DFT results

crystal  symmetry  system  functional  remark  volume [Å³ per atom]
HfMo7  P4/mmm, No. 123  -  PBEsol  -  15.8
TlInSn2Bi2  Pm, No. 6  -  PBEsol  -  28.3
ordered Ba0.75Ca0.25Te0.5Se0.5  Ima2, No. 46  -  PET-MAD-S 1.6 (machine-learned potential)  -  37.2
CoNi2Ag3Al6  Pm, No. 6  -  SevenNet-0 (machine-learned potential)  doubtful: it relaxed to a cell whose proportions differ from the given one's by over 8%  14.5
ordered Ge2.5Si2.5C2  R3m, No. 160  -  MACE-MPA-0 (machine-learned potential)  -  15.4
BiNiO3  R-3c  -  r²SCAN  -  11.0
NaHSe (sodium hydroselenide)  P2_1/m, No. 11  -  PBEsol  -  18.8
BiInF6  R-3, No. 148  -  PET-MAD-S 1.6 (machine-learned potential)  -  16.3
CaLaScCu6  P6/mmm  -  PET-OMat-S (machine-learned potential)  -  18.6
ordered Pb2MgSe2.5Te0.5  P-3m1, No. 164  -  vdW-DF3-opt2  -  27.2
Mg3Sn2ZnO6  P4mm  at 1.5 GPa  rev-vdW-DF2  -  15.2
Mn2RuZnC  P4/mmm, No. 123  -  SCAN  not the ground state; doubtful  12.3